Within r2SCAN+rVV10, gallium vacancy in free-standing single-layer GaSe (remark: not checked against measurements) is found to have a neutral-state formation energy with the Ga chemical potential set to elemental solid Ga of 2.95 eV, a neutral-state formation energy at the Ga-rich chemical potential limit of 2.95 eV and a neutral-state formation energy at the Se-rich chemical potential limit of 1.69 eV.

Within detailed balance with unit sticking on r2SCAN+rVV10//rev-vdW-DF2, atomic F adsorbed on Al-terminated Al3Ta(110) (remark: the same calculation in rev-vdW-DF2 missed its lab check on binding energies) is found to have a log10 of the desorption rate constant in s⁻¹ at 200 °C of -42.7, a log10 of the desorption rate constant in s⁻¹ at 300 °C of -32.7 and a log10 of the desorption rate constant in s⁻¹ at 400 °C of -25.7.

H⁺ dissociation from aqueous [CrO2(O2)(OH)]⁻ to form [CrO3(O2)]²⁻ (ligand, in any protonation state: peroxide) was studied in PBE0-D3(BJ)/SMD//B3LYP-D4 with no outer waters and a literature proton hydration energy (remark: the same calculation in ωB97M-V/SMD missed its lab check; the method's mean absolute error on like measurements is 4.1 log units), where its negative base-10 logarithm of the acid dissociation constant at 25 °C equals 16.6.

Within r²SCAN, a Zn atom (bonded to 4 O; 3.34 Å from the defect) at an O vacancy holding one H (charge +1; as H on metal; the missing O was bonded to 4 In; nearest metals In at 2.1 Å, In at 2.2 Å, In at 2.2 Å, In at 2.4 Å and Zn at 3.5 Å) in amorphous In-Zn oxide (In:Zn = 1:1) (remark: such values missed their lab check; a learned potential made the glass) is found to have a ⁶⁷Zn quadrupole coupling C_Q (eQV_zz/h) of 24.3 MHz and a quadrupolar asymmetry of 0.24.

gaseous In(iPr) (name: isopropylindium) was studied in ωB97M-V//ωB97X-D3(BJ) (remark: not checked against measurements), where its adiabatic electron affinity (AEA) equals 0.22 eV.

Within r2SCAN+rVV10, a C atom (bonded to H, O and 2 C) of intact adsorbed AlMe2(OiPr) on AlN(0001) with 75% NH2 and 25% NH3 on the top-layer Al sites (coverage 1.00 per nm²) (remark: the slab has an unscreened polarization field) is found to have a length of the C–H bond of 1.10 angstrom, a length of the C–O bond of 1.42 angstrom, a C–C bond length of 1.52 angstrom and a vertical distance above the highest heavy atom of the adsorbate-free surface of 3.3 angstrom.

The (N_C + O_C) complex in 4H-SiC (4H polytype, charge 0, spin 1/2, on the hexagonal site of C and the quasi-cubic site of C, about Cs symmetry, nucleus: N with 3 Si at 1.78 to 1.79 Å, part of the defect, 2.73 Å from the atom with the most spin) was studied in HSE06 (remark: this charge is never the stable one), where its p-orbital spin population in the atom's PAW sphere equals 0.035 electrons.

MoAs2 in C2/m (r2SCAN structure, axes b < c < a) was studied in LAK, where its ⟨vF⟩ equals 4.33 ×10⁵ m/s.

Within PBEsol ΔSCF on r2SCAN geometries, F on O's site in alpha-Al2O3 in R-3c (charge +1, atom: Al with 5 O at 1.83 to 1.95 Å and 1 F at 1.94 Å, 1.9 Å from the defect) (remark: such values missed their lab check, which had only other elements) is found to have an Al 2p core-level binding energy shift from the defect-free crystal of 0.76 eV.

the reaction AlH(dmap)* → AlH* + dmap* on Al/Ni-terminated NiAl(110) (dmap: 1-dimethylamino-2-propoxide) was studied in r2SCAN+rVV10//rev-vdW-DF2 (remark: this method puts whole depositions too far uphill), where its reaction energy at infinite separation of the adsorbed species equals 0.93 eV.

The reaction Si-H* + Sn(NMe2)4 → Si-Sn(NMe2)3* + HNMe2 (ligand exchange on a hydrogen-ended surface) on dimerized Si(100)-(2×1), θ(H) = 1 ML, one H on every dimer atom (1.18 nm² cell) was studied in r2SCAN+rVV10 (remark: not checked against measurements), where its activation barrier relative to the adsorbed state equals 0.51 eV, its ΔE‡ measured from the infinitely separated reactants equals -0.14 eV, its reverse activation energy from the adsorbed products equals 1.12 eV and its effective energy barrier including the desorption step (largest climb from any state to any later state) equals 0.51 eV.

a slab model of the tetragonal HfO2 (101) surface (P42/nmc, free-standing, 8 cation layers) (indexed on a 3.6 × 3.6 × 5.2 Å cell, bare) was studied in r2SCAN+rVV10 (remark: not checked against measurements), where its average surface M–O_3c bond length equals 2.22 angstrom, its average Bader charge of surface O_3c equals -1.34 e, its average surface M–O_4c bond length equals 2.19 angstrom and its average Bader charge of surface O_4c equals -1.33 e.

Within harmonic transition-state theory on optB88-vdW//rev-vdW-DF2, the reaction TiF3* → TiF2* + F* on N/Ti-terminated TiN(100) (remark: the same calculation in rev-vdW-DF2 missed its lab check on barriers) is found to have a log10 k_fwd (s⁻¹) at 200 °C of -1.7, a log10 k_fwd (s⁻¹) at 300 °C of 0.8, a log10 k_fwd (s⁻¹) at 400 °C of 2.5 and a log10(k_rev/s⁻¹) at 300 °C, per site at unit coverages of 5.0.

Ba_Si in β-Si3N4 (with the pure elements as reservoirs) was studied in rev-vdW-DF2 with HSE06 band edges (remark: not converged with the cell's size; not checked against measurements), where its ΔHf (EF = E_VBM + Eg/2) equals 5.34 eV and its most stable charge state with the Fermi level at midgap equals -2 e.

Within PBEsol ΔSCF on r2SCAN+rVV10 geometries, a surface O atom (bonded to 3 Ti, and to Hf of the adsorbate; 1.1 Å below the adsorbate-free surface's top heavy atom) beside the adsorbed product of the step Hf(NMe2)4 → Hf(NMe2)3* + NMe2* on pristine (110) facet of rutile-type TiO2 (coverage 0.87 per nm²) (remark: its lab check passed, but had no case like this; the product may have lower forms) is found to have an EB(O 1s) (adsorbate-free surface E_vac = 0, calibrated to one experimental line) of 536.32 eV and a binding energy offset of the oxygen 1s photoemission peak from the substrate's own peak of 0.20 eV.

As on Si's site next to Ge on Si's site in alpha-quartz SiO2 in P3221 (charge 0, spin 1/2, about C1 symmetry, nucleus: O with 2 Si at 1.60 Å, 4.22 Å from the atom with the most spin) was studied in PBEsol on HSE06 geometries (remark: this charge is never the stable one), where its ¹⁷O Fermi contact term equals -7.14 MHz, its uniaxial hyperfine constant b of the oxygen-17 nucleus (A∥ = a + 2b) equals -2.48 MHz, its electric quadrupole interaction constant eQV_zz/h of O-17 equals -4.76 MHz and its atomic spin population (Voronoi partitioning) equals 0.015 electrons.

An O atom (neighbours Ga at 1.80 Å (which has 4 O), Zn at 1.91 Å (4 O), Zn at 2.01 Å (4 O), Zn at 2.33 Å (4 O); 2.69 Å from the defect) at interstitial H (charge -1; as H on metal; nearest metals Zn at 1.7 Å, Zn at 1.9 Å, Zn at 2.1 Å, Ga at 2.7 Å and Zn at 2.7 Å) in low-density amorphous InGaZnO4 (5.53 g/cm³) was studied in LAK ΔSCF on r2SCAN geometries (remark: not checked against measurements; a learned potential made the glass; usually not the lowest form at this charge; without the cell's charged background, about 0.2 eV higher per unit of positive charge), where its O 1s binding energy relative to the average for oxygen in the defect-free film equals -0.43 eV.

Within LAK, Al substituting for Hf in amorphous HfO2 sandwiched between Ru(0001) electrodes (8.5 Å from the electrode's outer plane at interface 1, in the amorphous HfO2, at a site bonded to 7 O, 10.5×10¹³ per cm²) (remark: one site in one model; the defect moves or rebonds away from this site) is found to have a stable charge state for EF at the electrode Fermi level of -1 e, an electrons donated by the defect to the electrode (Bader) of -0.40 and a QTAIM atomic charge of Al of 2.58 e.

Within RPBE//r2SCAN+rVV10, the etch reaction HfF4(s) + 3 HCl(g) → HfFCl3(g) + 3 HF(g) of bulk solid HfF4 in C2/c (remark: only r2SCAN+rVV10 has a lab check's verdict) is found to have an overall reaction energy, normalised to the number of atoms removed of 1.14 eV.

Within rev-vdW-DF2//r2SCAN+rVV10, the etch reaction PdCl2(s) + PMe3(g) → PdCl2(PMe3)(g) of bulk solid PdCl2 in Pnnm (remark: only r2SCAN+rVV10 has a lab check's verdict) is found to have an overall reaction energy, normalised to the number of atoms removed of -0.39 eV.

Within HISS, defect complex of an oxygen vacancy and an added fluorine atom near the a-HfO2/a-In3GaZn2O8 heterointerface (0.5 Å into the amorphous In3GaZn2O8 from interface 2) (remark: one site in one model; not checked against measurements) is found to have a binding energy with respect to atomic F (positive = exothermic binding), q = +1 → +1 of 6.28 eV.

Within PBE0-D3(BJ)//ωB97X-D3(BJ), gaseous NiF(dmap) (name: (1-dimethylamino-2-propoxo)fluoronickel) (remark: not checked against measurements) is found to have a first vertical ionization energy of 8.67 eV, an adiabatic ionization energy of 8.25 eV, an adiabatic electron affinity (AEA) of 0.68 eV and a first VDE of the corresponding monoanion of 1.01 eV.

Within RPBE, the Ti adatom on Al-terminated L10 TiAl(001) (ideal cut, lowest-energy termination) (remark: the same calculation in r2SCAN missed its lab check on pure metals' adatoms; its lowest form is Ti on Al's site plus Al adatom; uses lower magnetic states in which it wasn't relaxed) is found to have a migration activation energy of 1.54 eV, an activation energy Q for diffusion, formation plus migration, at exact stoichiometry and 300 °C of 2.04 eV and a migration barrier counted from the lowest metastable state on its path of 0.88 eV.

Within HSE06, wurtzite AlN with Mg on 8.33% of the cation sites and Zr on 8.33% of the cation sites (stress-free, one quasi-random Al40Mg4Zr4N48 cell, single domain) (remark: not checked against measurements) is found to have a piezoelectric stress coefficient e33 of 1.93 C m⁻², a piezoelectric stress coefficient e31 of -0.66 C m⁻², a piezoelectric stress coefficient e15 of -0.32 C m⁻² and an e31,f of -1.42 C m⁻².